Q: What does r2SCAN meta-GGA give for a nanosheet of MoS<sub>3</sub>Se<sub>2</sub>TeW<sub>2</sub>?
A: The alloy formation energy referenced to the corresponding W<sub>2</sub>MoS<sub>4</sub>Se<sub>2</sub> and W<sub>2</sub>MoTe<sub>4</sub>Se<sub>2</sub> sheets is 5.599 meV atom⁻¹.